Computed values

r²SCAN run on hexagonal CSi [P63mc], Ge on Si's site at the C core of the basal 90° Shockley partial, 4H polytype, Burgers vector 1/3⟨1-100⟩, line along ⟨11-20⟩, glide plane (0001), core structure: glide set, with the single-period reconstruction, one defect per 12.3 Å of line (remark: this method missed its lab check in Si) finished: defect–dislocation interaction energy at defect charge q = 0, with attraction counted as positive = 0.26 eV